Within r2SCAN, Ti4Mn3Ir in Pmmm is found to have an imaginary dielectric function ε_2 (interband only) at 3 eV of 24 and an imaginary dielectric function ε_2 (interband only) at 5 eV of 13.